Calculations on ZnGeN2 (P-6m2) with rev-vdW-DF2 yield an energy of formation of 0.6 eV per atom.